Simulation summary

formula & symmetry & system & method & remark & result & experimental value \\
\hline
cubic TaNiSi & F$\bar{4}$3m & - & PBEsol & - & mean density of states in a window of roughly ±0.4 eV centred on E$_F$ 0.684 states/eV per atom & - \\
orthorhombic MgCoF$_4$ & Cmmm & - & PBEsol & - & V/N 11 Å³ per atom & - \\
trigonal Al$_2$NP & P3m1 & - & SevenNet-0 (machine-learned potential) & - & B$_0$ 90 GPa & - \\
AgHF2 & R-3m & - & PBEsol & - & V/N 14 Å³ per atom & - \\
α-titanium (10$\bar{1}$0) & - & 5.1 Å thick film & PBEsol & doubtful: it includes the strain energy of another functional's geometry & surface energy 2.2 J m⁻² & Ti (P63/mmc): mean surface energy = 1.7 J/m² \\
trigonal Zn$_3$SSe$_2$ (11$\bar{2}$0) & P3m1 & 6.0 Å thick film & PBE & - & nearest-neighbor distance averaged over all atoms 2.369 Å; z$_{max}$ − z$_{min}$ of the slab's atomic positions 4.383 Å; smallest interatomic separation 2.281 Å & - \\
hexagonal MoSiC$_2$ & P6$_3$mc & - & LDA & - & mean density of states in a window of roughly ±0.4 eV centred on E$_F$ 0.444 states/eV per atom & - \\
cubic cobalt (111) & Fm$\bar{3}$m & 10.0 Å thick film & PBEsol & - & computed VBM–CBM gap 0.0 eV & bulk Co (A1, Fm-3m): band gap = 0 eV (metallic, no gap) \\